- Si3N4 on Si(001), N atom (bonded to 3 Si at 1.77 to 1.81 Å; 1.5 Å from the defect's centre; 1.9 Å into the Si from the interface) at a Si vacancy (charge 0; 2.5 Å into the Si from the interface) in a stack: HSE06 (remark: one small model of the interface; atoms move off their sites) IAO atomic charge of nitrogen in the electronic ground state -1.01 e